{"compound": "Sr3Mg7Zn2", "space_group": "R-3m", "method": "DFT-r2SCAN", "distance between the nearest magnesium and zinc atoms [Å]": 2.82, "first-neighbor distance r(Mg–Mg) [Å]": 3.15, "distance between the nearest strontium and zinc atoms [Å]": 3.65, "distance between the nearest strontium and magnesium atoms [Å]": 3.71}
{"compound": "K2MnUTe4", "space_group": "P2/m", "method": "r2SCAN+rVV10", "distance between the nearest manganese and tellurium atoms [Å]": 2.96, "distance between the nearest uranium and tellurium atoms [Å]": 3.05, "distance between the nearest potassium and tellurium atoms [Å]": 3.43}